{"compound": "Rb2Ag2HfS4", "space_group": "C222", "method": "PBEsol", "static permittivity": 10.0}
{"compound": "hexagonal TlY2RbSe4", "space_group": "P-6m2, #187", "method": "PBEsol", "static permittivity": 15.2}
{"compound": "monoclinic Mg6TeS4Se", "space_group": "Cm, #8", "method": "r2SCAN", "static permittivity": 6.9}
{"compound": "triclinic In2MgSeS2Te", "space_group": "P1, #1", "system": "in the MgGa2SeS2Te lattice", "method": "r2SCAN", "static permittivity": 9.3}